DFT results

We ran PBEsol on GeSi5C2 in Pmm2, no. 25 and found that its volume is 14.7 Å³ per atom.

When Rb2TlI3 in Immm is calculated with r²SCAN, the volume is 48.3 Å³ per atom.